Within ωB97M-V/SMD//B3LYP-D4, the rupture of the Si–N linkage upon HF$_{2}$⁻ attack on SiF$_{3}$–N(SiH$_{3}$)$_{2}$ (a molecular model of silicon nitride) in aqueous media (explicit solvation by 3 further H2O, 1 mol dm⁻³ etchant, associative mechanism as an alternative to the lowest route found) (remark: this method missed its lab check; rough, as a constrained structure stands in for a saddle; ωB97M-V's Si-N barriers are far below those from measured etch rates) is found to have a largest free energy barrier at 25 °C measured from the reactants or any preceding minimum of 34.4 kJ/mol.

The reaction O-[C3H9Si]* + Hf(NMe2)4 → O-Hf(NMe2)3* + [C3H9Si]NMe2 (Hf(NMe2)4 = tetrakis(dimethylamido)hafnium) at a full inhibitor layer of (dimethylamino)trimethylsilane (bound by SiMe3(NMe2) + H* → SiC3H9* + C2H7N; 2.0 per nm²) on β-Si$_{3}$N$_{4}$(0001) with mixed OH/NH termination (6.0 and 6.0 groups per nm², respectively) (at a gas pressure of 10 Pa, in a 1.50 nm² simulation cell) was studied in transition-state theory on r2SCAN+rVV10 (remark: not checked against measurements; from a constrained structure, not a true saddle; the slab has a lower form; with estimated vibrations), where its log10(r$_{net}$ / s⁻¹) per site at 150 °C, competing reactions neglected equals -24.7, its log10(r$_{net}$ / s⁻¹) per site at 250 °C, competing reactions neglected equals -20.5 and its log10(r$_{net}$ / s⁻¹) per site at 350 °C, competing reactions neglected equals -17.7.

The F–O complex (FO–ON) in sinoite (disilicon dinitride oxide) (charge 0, atom: Si with 1 F at 1.64 Å, 2 N at 1.77 Å and 1 Si at 2.46 Å, 1.1 Å from the defect) was studied in DFT-r2SCAN, where its net Bader charge on Si in the ground state equals 2.21 e and its change in Si Bader charge relative to the perfect crystal equals -0.92 e.

one Zn atom on free-standing monolayer 1H-MoS2 with a 21.8° tilt boundary of pentagons and heptagons, with Mo-Mo bonds (at the transition state for passing through) was studied in r2SCAN+rVV10, where its atom-to-midplane distance of the sheet equals 0.00 Å, its Q$_{B}$(Zn) equals 0.25 e, its minimum Zn–S distance equals 2.33 Å, its minimum Zn–Mo distance equals 2.41 Å and its deformation energy, E$_{def}$, of the 2D sheet equals 1.18 eV.

Within DFT-r2SCAN, a Ga atom (bonded to 5 O; 2.57 Å from the defect) at an O vacancy (charge +2; the missing O was bonded to 1 In and 2 Ga; nearest metals Ga at 2.3 Å, Ga at 2.3 Å, Ga at 2.6 Å, Ga at 2.8 Å and In at 3.1 Å) in amorphous In-Ga-O with In:Ga = 1:1 (remark: not checked against measurements; a learned potential made the glass; without the cell's charged background, about 0.2 eV higher per unit of positive charge; with the core hole its sign may differ) is found to have an initial-state contribution to the Ga 1s binding energy shift from the average over Ga atoms in the defect-free film of 0.21 eV and a Ga 1s BE shift (initial state only, same atom, defective minus pristine) of 0.27 eV.

Within binary-encounter-Bethe (BEB) theory on Hartree-Fock orbitals with an ωB97M-V threshold, gaseous OBr2 (name: oxygen dibromide) (remark: not checked against measurements) is found to have a total EI cross section (100 eV) of 8.59 Å², a total EI cross section (200 eV) of 6.72 Å², a total EI cross section (500 eV) of 3.90 Å² and a total EI cross section (1000 eV) of 2.35 Å².

Within r2SCAN+rVV10, the reaction [CHO2]* + Hf(NMe2)4 → NMe2* + [CHO2]Hf(NMe2)3 (Hf(NMe2)4 = tetrakis(dimethylamido)hafnium) at a full inhibitor layer of HCOOH (bound by HCOOH + OH* → CHO2* + H2O; 4.1 per nm²), less one molecule per cell, on amorphous SiO$_{2}$ surface bearing 4.1 OH groups per nm² (surface cell area 1.45 nm²) (remark: not checked against measurements; one patch of a glass that a learned potential made; the slab has a lower form) is found to have a ΔE$_{rxn}$ (separated reactants → adsorbed products) of -1.63 eV and a reaction energy from the separated reactants to the separated products of -0.98 eV.

A surface Zn atom (bonded to 3 O, and to F of the adsorbate; 1.5 Å below the adsorbate-free surface's top heavy atom) beside reacted HF (split into F (on In and Zn) and H (on O)) on bare non-crystalline InGaZnO$_{4}$ (0.86 nm⁻² coverage) was studied in PBEsol ΔSCF on r2SCAN+rVV10 geometries (remark: its lab check passed, but had no case like this; one small patch, and a learned potential made the glass; its calibration, in a metal, may not carry over; other products may be lower), where its Zn 2p3/2 binding energy (referenced to the vacuum level of the adsorbate-free surface, calibrated to one measured line) equals 1027.82 eV.

Within HSE06 + Boltzmann transport with a constant relaxation time, Cu3Au-type PtCu$_{3}$ (structure optimized with r2SCAN) (remark: the same calculation in r2SCAN missed its lab check on Hall coefficients for a constant mean free path; the mean Hall coefficient's sign depends on the scattering that is assumed) is found to have an ordinary R$_{H}$ at 295 K (low-field limit, negative if electron-like) of -0.218 ×10⁻¹⁰ m³/C.

Within DFT-HSE06, Ni2CuSn (space group Fm-3m) (r2SCAN structure) (remark: the lattice has imaginary phonons at 295 K in one or more functionals) is found to have a ρ₀ × λ, isotropic constant electron mean free path of 7.09 ×10⁻¹⁶ Ω m².

Within transition-state theory on optB88-vdW//r2SCAN+rVV10, the reaction [C2H5O]* + Hf(NMe2)4 → NMe2* + [C2H5O]Hf(NMe2)3 (Hf(NMe2)4 = tetrakis(dimethylamido)hafnium) at a full inhibitor layer of ethanol (bound by EtOH + OH* → C2H5O* + H2O; 5.9 per nm²) on amorphous HfO$_{2}$ surface bearing 6.7 OH groups per nm² (at a gas pressure of 10 Pa, in a 1.19 nm² simulation cell) (remark: not checked against measurements; from a constrained structure, not a true saddle; one patch of a glass that a learned potential made; with estimated vibrations) is found to have an Arrhenius activation energy of the reaction from the adsorbed state at 250 °C of 2.67 eV, a log10(k/s⁻¹) from the adsorbed state at 250 °C of -18.2, a log10(k$_{rev}$/s⁻¹) at 250 °C of -6.4 and a log10 of the reactive uptake coefficient at 250 °C of -27.9.

A Mn-on-Y substitution in YAl$_3$N$_4$ (space group Cm) (ordered phase of the alloy) was studied in DD-RSH-CAM (remark: this method missed its lab check on levels), where its spectral width of the emission at T = 300 K (e⁻ capture, initial q = 0) equals 0.65 eV.

cyclo[CH2CHCHCHCHCH] adsorbed on Mo/N-terminated β-Mo2N(001) was studied in rev-vdW-DF2, where its adsorbate net charge from Bader charge analysis equals -0.75 e, its work-function difference between the surface with and without the adsorbate, one adsorbate per 1.08 nm² equals -0.53 eV and its highest harmonic wavenumber of the adsorbate equals 3070 cm-1.

cleavage of the V(OH)$_{3}$–OH bond in gas-phase V(OH)$_{4}$ was studied in PBE0-D3(BJ)//ωB97X-D3(BJ) (remark: not checked against measurements), where its dissociation energy at 0 K equals 3.81 eV.

the gas-phase dissociative electron attachment e⁻ + MeCpH → MeCp⁻ + H (parent molecule: 1-methylcyclopentadiene) was studied in B2GP-PLYP-D3(BJ)//ωB97X-D3(BJ) (remark: not checked against measurements), where its 0 K thermochemical threshold energy equals 1.70 eV.

Diffusion of interstitial H in tantalum(III) nitride (TaN) (space group P$\bar{6}$m2, hexagonal) (without tunneling correction, parallel to [001] (fastest direction), H$_{2}$ pressure of 1 bar, dilute-solution approximation, ignoring compound precipitation) was studied in r2SCAN+rVV10 + harmonic transition-state theory on rescaled r2SCAN geometries and vibrations (remark: not checked against measurements), where its log10 permeability in atoms/(m·s) at 100 °C equals -16.8, its log10 permeability in atoms/(m·s) at 400 °C equals -0.5 and its log10 permeability in atoms/(m·s) at 800 °C equals 7.1.

W at the coincidence interface of Mo(110) with N-terminated wurtzite AlN(000-1) (one solute atom per 0.84 nm², matched at 6:5 surface cells, rotated by 19.5°, AlN strained by 1.4% and -0.6%) was studied in DFT-PBEsol (remark: the same calculation in r2SCAN missed its lab check; an idealized interface, with no sites tried inside the AlN; includes a transfer of charge that parted faces wouldn't have), where its effect of solute on work of separation, per solute atom, Rice-Wang (positive = cohesion-enhancing, negative = embrittling), AlN-side fracture surface carrying the solute equals -2.59 eV.

the surface reaction CHOH_ads → COH_ads + H_ads on single-crystal W(110) was studied in rev-vdW-DF2 (remark: this method missed its lab check), where its energy barrier for the surface reaction from the adsorbed initial state equals 0.20 eV.

An ordered monolayer of the phosphonic acid C2H7O3P (R-PO(OH)2 → RPO3H* + ½ H2, R = ethyl) on adsorbate-free Cu(100) surface (4.51 molecules/nm², 2 per cell) was studied in rev-vdW-DF2, where its number of adsorbate–surface bonds averaged over the molecules equals 2.5 per molecule and its mean d(O_mol–Cu_surf) equals 2.10 Å.

one Mn atom filling a monovacancy 4.2 Å beneath the Ru(0001) surface was studied in rev-vdW-DF2 (remark: this method missed its lab check on pure metals), where its formation energy of substitutional Mn with respect to an isolated Mn atom and elemental solid Ru equals -3.85 eV.

Within HSE06 (relaxed in HSE06) + transition-state theory with r2SCAN prefactors, oxygen vacancy (V_O) in a-In$_{2}$O$_{3}$ (sample-averaged) (remark: a learned potential made the glass; not checked against measurements) is found to have a log₁₀(D / cm² s⁻¹) in charge state +2 at 100 °C of -16.6, a log₁₀(D / cm² s⁻¹) in charge state +2 at 200 °C of -13.4, a log₁₀(D / cm² s⁻¹) in charge state +2 at 300 °C of -11.3 and a log₁₀(D / cm² s⁻¹) in charge state +2 at 400 °C of -9.8.

Ordered Cd-for-Ga substitution (1 per 8 Ga sites) in gallium monoarsenide (GaAs) (space group F$\bar{4}$3m, cubic) (neutral Ga$_{7}$CdAs$_{8}$ supercell, space group F$\bar{4}$3m, uniaxial tension along [111], all other stress components relaxed) was studied in DFT-PBEsol, where its Cauchy stress at 15% tensile strain equals 11.6 GPa, its Cauchy stress at 16.2% tensile strain equals 11.6 GPa, its Cauchy stress at 16.6% tensile strain equals 11.6 GPa, its Cauchy stress at 16.9% tensile strain equals 11.5 GPa, its Cauchy stress at 17.2% tensile strain equals 11.4 GPa and its Cauchy stress at 17.5% tensile strain equals 11.1 GPa.

the gas-phase reaction ZnH(OEt) → Zn + EtOH was studied in ωB97M(2)//PBE0-D3(BJ) (remark: not checked against measurements), where its single-step barrier height in enthalpy at 298 K equals 269.0 kJ/mol.

Within r2SCAN+rVV10//rev-vdW-DF2, H$_{2}$* → 2 H* on H-precovered Rh(211) (15.0 H/nm²) (supercell area of 1.07 nm²) (remark: the same calculation in rev-vdW-DF2 missed its lab check on clean surfaces' barriers; getting through the layer probably has a higher barrier; the slab's lower magnetic state isn't used; it binds differently on the clean surface; the top lies below the separated reactants or products) is found to have a transition-state destabilization relative to the clean surface, both energies referenced to the gas (positive = less stable) of 0.46 eV.

Within LAK with a full core hole on r2SCAN geometries, an O atom (neighbours Ga at 1.88 Å (which has 4 O), In at 2.16 Å (6 O), In at 2.25 Å (5 O), In at 2.25 Å (6 O)) in amorphous In-Ga oxide (In:Ga = 3:1) (defect-free, quenched sample 3, 1 eV broadening, energy scale calibrated to ZnO's measured peak) (remark: such values missed their lab check; a learned potential made the glass) is found to have an oxygen K-edge XAS onset (0.25 Mb cross-section threshold) of 532.14 eV, an O K-edge XAS centroid (528–548 eV) of 538.63 eV, a photon energy of the 1st of 3 absorption maxima at the oxygen K edge of 535.9 eV, an E$_{peak}$ (O K-edge XAS, 2nd of 3 peaks) of 538.5 eV and an O K-edge XANES peak position (peak 3 of 3) of 547.1 eV.

Within ωB97M-V//ωB97X-D3(BJ), the gas-phase dissociation InMe2(iBu)⁺ → InMe2⁺ + iBu (remark: not checked against measurements) is found to have a fragmentation energy at 0 K of 0.85 eV.

a Mo(110)/monoclinic HfO$_{2}$(010)/Mo(110) heterostructure with 5.6 added O atoms per nm² and Al replacing one Hf atom (monoclinic HfO$_{2}$ region, 3.3 Å away from the last atomic plane of the electrode at interface 1, bonded to 7×O, 9.4×10¹³ cm⁻²) was studied in LAK (remark: one site in one model; includes another atom's leaving its site; only its sign was checked against measurements), where its electron injection barrier shift (positive = EWF increase) equals 0.05 eV.

Within HSE06 + transition-state theory with a kT/h prefactor, a near-interface C dangling bond (top-layer C_Si, three C–C back bonds) in model 4 of polar-face 4H-SiC/SiO$_{2}$ (0.9 Å into the 4H-SiC from interface 1, the Si face, (0001), of 4H-SiC against SiO2, total charge 0, reaction: C-H + HF → C-F + H2) (remark: one path at one site in one model; an end point may not be fully relaxed; more than one step, with one saddle converged; a lower spin state wasn't relaxed; not checked against measurements) is found to have a base-10 logarithm of the zero-point-corrected forward rate in s⁻¹ at 125 °C of -36.2, a base-10 logarithm of the zero-point-corrected forward rate in s⁻¹ at 400 °C of -15.9, a zero-point-corrected log10 of the reverse reaction rate in s⁻¹ at 125 °C of -25.8 and a zero-point-corrected log10 of the reverse reaction rate in s⁻¹ at 400 °C of -9.7.

Within harmonic transition-state theory on optB88-vdW//rev-vdW-DF2, the reaction Al(CH3)3* → Al(CH3)2* + CH3* on Al/Ni-terminated NiAl(110) (remark: the same calculation in rev-vdW-DF2 missed its lab check on barriers) is found to have a log10(k$_{f}$/s⁻¹) at 200 °C of 11.0, a log10(k$_{f}$/s⁻¹) at 300 °C of 11.4, a log10(k$_{f}$/s⁻¹) at 400 °C of 11.6, a lg(k$_{rev}$/s⁻¹) at 300 °C, site-normalised, unit coverages of 10.7 and a log10 of the reactive uptake coefficient per gas-surface collision at T = 300 °C of 0.0.

one Co atom on a free-standing pristine WSe$_{2}$ monolayer with the trigonal prismatic 1H structure (adsorption minimum, periodically repeated 81-atom sheet) was studied in r2SCAN+rVV10, where its HOMO energy referenced to vacuum at the atom-bearing face equals -4.41 eV and its lowest unoccupied eigenvalue aligned to the electrostatic vacuum potential on the atom's side equals -3.69 eV.

The reaction Al-O + NH3 → Al-NH2 + H-O of one molecule with one Al-O bond in Al$_{2}$O$_{3}$ glass (one scissile bond of 1.83 Å selected for a low-lying transition state, with 5 O around the target Al and 3 Al around the leaving O, whose other bonds are at 118° and 148° to it) was studied in r2SCAN+rVV10 (remark: barely checked against measurements; a learned potential made the glass; other bonds change too; probably about 0.2 eV too low, to judge by coupled cluster on molecules; the search is unsure in glasses with a metal), where its activation energy relative to the molecule's lowest-energy state next to the bond equals 0.80 eV.

Within RPBE, an Al adatom on bare RuAl(110) (remark: the same calculation in r2SCAN+rVV10 missed its lab check on metal adatoms) is found to have an E$_{b}$ of the adatom relative to the free atom (negative = bound) of -3.769 eV.